Computed values

a-SiO2 (4.1 OH/nm²), reaction O-H* + Zr(NMe2)4 → O-Zr(NMe2)3* + HNMe2 (Zr(NMe2)4 = tetrakis(dimethylamido)zirconium) at a full inhibitor layer of (dimethylamino)trimethylsilane (bound by SiMe3(NMe2) + H* → SiC3H9* + C2H7N; 2.8 per nm²), 1.45 nm² periodic slab model; optB88-vdW//r2SCAN+rVV10 (remark: not checked against measurements; one patch of a glass that a learned potential made; the slab has a lower form); transition-state energy (relative to the separated reactants) 0.54 eV; activation barrier (from the adsorbed state) 1.55 eV; reaction energy (from the separated reactants to the adsorbed products) -0.19 eV; reaction energy (from the separated reactants to the separated products) 0.12 eV